Compound  Symmetry  System  Method  Remark  Magnetization M [Bohr magnetons per atom]
hexagonal tricobalt nitride  No. 182  -1.6% biaxial strain in the (10-10) plane  HSEsol  -  1.00
MnCr6Al6  Immm  -  SCAN  doubtful  0.30
rhombohedral Y2CoPd3  No. 166  -  TASK  -  0.19
TbPtAs  F-43m  -  PBEsol  -  2.00
monoclinic FeNi2Se4  No. 12  spins parallel  r2SCAN  doubtful: it relaxed to a cell whose proportions differ from the given one's by over 8%  0.25
trigonal Zr3CrSe8  No. 164  -  LDA  -  0.20
Zn4NiMnGa2  P4/mmm  -  PBEsol  not the ground state  0.43
tetragonal MoMnPt4Al2  No. 99  -  PBEsol  -  0.00
rhombohedral ZrMnZn3Hg  No. 160  +2.4% uniaxial strain along [0001]  HSE06  -  0.40
hexagonal Ba2CoNiSb2  No. 187  -  HSE06  -  0.36
tetragonal CuNi5Zn2  No. 139  on the lattice of CuNi5Al2  r2SCAN+rVV10  -  0.23
monoclinic americium dibromide  No. 14  -  r2SCAN  -  2.33
rhombohedral Sr2RuRhO6  No. 148  -  PBEsol  -  0.29
hexagonal Y3Ni2MnAl3  No. 189  spins parallel  WC  -  0.32
Mn2Ni3  R-3m  -2.4% biaxial strain in the (10-10) plane  SOGGA11  doubtful  0.20
orthorhombic triiron boride  No. 62  +1% biaxial strain in the (010) plane  HSE06  -  1.91
tetragonal Cu2ZnVS4  No. 121  -  PBEsol  doubtful: it relaxed to a cell whose proportions differ from the given one's by over 8%  0.12
monoclinic sodium nickelate  -  -0.75% biaxial strain in the (001) plane  PBEsol  -  0.25
Ni13Co2  C2/m  on the lattice of Fe13Co2  PBEsol  -  0.74
monoclinic ferric phosphate  No. 5  -  r2SCAN  -  0.00
tetragonal CeRu2Si2  No. 139  -  LDA+U  -  0.00
Ti2Si2O7  C2/m  +1.5% uniaxial strain along [010]  vdW-DF  -  0.18
tetragonal CeOBiS2  No. 129  -  rev-vdW-DF2+SOC  -  0.11
MgFeIr2  Fm-3m  -  LDA  -  1.00